First-principles data

According to binary-encounter-Bethe (BEB) theory on G0W0 levels//ωB97X-D3(BJ), gaseous HfCpCl2 (name: dichloro(cyclopentadienyl)hafnium) (remark: not checked against measurements) has an electron-impact ionization rate coefficient (Maxwellian electrons, kT = 2 eV) of 1.1e-15 m³/s, an electron-impact ionization rate coefficient (Maxwellian electrons, kT = 3 eV) of 6.9e-15 m³/s, an electron-impact ionization rate coefficient (Maxwellian electrons, kT = 5 eV) of 3.8e-14 m³/s and an electron-impact ionization rate coefficient (Maxwellian electrons, kT = 10 eV) of 1.8e-13 m³/s.
At the binary-encounter-Bethe (BEB) theory on Hartree-Fock orbitals with an ωB97M-V threshold level, gaseous TiCpF2 (name: (cyclopentadienyl)difluorotitanium) (remark: not checked against measurements) shows an electron-impact ionization rate coefficient (Maxwellian electrons, kT = 2 eV) of 3.7e-16 m³/s, an electron-impact ionization rate coefficient (Maxwellian electrons, kT = 3 eV) of 2.6e-15 m³/s and an electron-impact ionization rate coefficient (Maxwellian electrons, kT = 5 eV) of 1.7e-14 m³/s.
At the binary-encounter-Bethe (BEB) theory on G0W0 levels//ωB97X-D3(BJ) level, gaseous SiF3(dmp) (name: (3-dimethylaminopropyl)trifluorosilane) (remark: not checked against measurements) shows an electron-impact ionization rate coefficient (Maxwellian electrons, kT = 2 eV) of 2.1e-16 m³/s, an electron-impact ionization rate coefficient (Maxwellian electrons, kT = 3 eV) of 2.3e-15 m³/s, an electron-impact ionization rate coefficient (Maxwellian electrons, kT = 5 eV) of 1.9e-14 m³/s and an electron-impact ionization rate coefficient (Maxwellian electrons, kT = 10 eV) of 1.2e-13 m³/s.
At the binary-encounter-Bethe (BEB) theory on G0W0 levels//ωB97X-D3(BJ) level, gaseous AgCl(NH3) (name: amminechlorosilver) (remark: not checked against measurements) shows an electron-impact ionization rate coefficient (Maxwellian electrons, kT = 2 eV) of 6.2e-16 m³/s, an electron-impact ionization rate coefficient (Maxwellian electrons, kT = 3 eV) of 4.2e-15 m³/s, an electron-impact ionization rate coefficient (Maxwellian electrons, kT = 5 eV) of 2.3e-14 m³/s and an electron-impact ionization rate coefficient (Maxwellian electrons, kT = 10 eV) of 1e-13 m³/s.